1. a Si dangling bond (backed by three C) with added O near the interface of SiO2 on the polar faces of 4H-SiC, 0.8 Å into the 4H-SiC from interface 1, the Si face, (0001), of 4H-SiC against SiO2: DFT-HSE06 (remark: one site in one model; a lower structure may be missing; the passivant also bonds to other atoms; the defect moves or rebonds away from this site; this method missed its lab check) (+1/-1) charge transition level above the VBM of 4H-SiC 0.58 eV